DFT results

Tl2PtTiSe4 in I4/mcm, No. 140 by r2SCAN+rVV10 → formation energy -0.74 eV/atom